DFT results

compound & symmetry & theory & remark & energy of mixing from IrNiCu5 and IrNiAg5 in the Cm structure [meV/atom] \\
\hline
Ag$_{4}$CuNiIr & Cm & vdW-DF-C09 & doubtful: it includes the strain energy of another functional's geometry & 47.13 \\